Computed values

Within r²SCAN+U, NiTc<sub>2</sub>O<sub>8</sub> [P-3m1] is found to have a mass per unit volume of 3.67 g/cm^3.